Calculated properties

Formula  Method  Remark  Electronic energy change of the reaction, ΔE [eV]  ΔG at 200 °C with each gas at 1 bar [eV]  ΔG at 300 °C with each gas at 1 bar [eV]  ΔG at 400 °C with each gas at 1 bar [eV]
the reaction RhCp(CO)2(g) + 15/2 H2(g) → Rh(s) + 2 CO(g) + 5 CH4(g)  RPBE//rev-vdW-DF2  this method missed its lab check, putting depositions too far uphill  -5.15  -3.60  -3.49  -3.36
the reaction Ir(CH2CHCH2)3(g) + 51/4 O2(g) → Ir(s) + 9 CO2(g) + 15/2 H2O(g)  rev-vdW-DF2  this method missed its lab check, putting depositions too far uphill  -54.75  -56.00  -56.34  -56.68
Mo(C6H6)2/HCOOH process for Mo, Mo(C6H6)2(g) + 12 HCOOH(g) → Mo(s) + 24 CO(g) + 18 H2(g)  r2SCAN+rVV10//rev-vdW-DF2  this method missed its lab check, putting depositions too far uphill  30.63  6.37  2.30  -1.79
RuCl4/SiH(CH3)3 process for Ru, RuCl4(g) + 4 SiH(CH3)3(g) → Ru(s) + 4 SiCl(CH3)3(g) + 2 H2(g)  rev-vdW-DF2  this method missed its lab check, putting depositions too far uphill  -6.03  -6.37  -6.43  -6.49
reaction Mo(PF3)6(g) + 2 SiH3CH3(g) → MoSi2(s) + 6 PF3(g) + 2 H2(g) + 2 CH4(g)  rev-vdW-DF2  this method missed its lab check, putting depositions too far uphill  0.75  -4.44  -5.44  -6.42
the reaction NbBr5(g) + Si2Cl6(g) + 11/2 H2(g) → NbSi2(s) + 5 HBr(g) + 6 HCl(g)  optB88-vdW//rev-vdW-DF2  this method missed its lab check, putting depositions too far uphill  7.30  4.70  4.18  3.67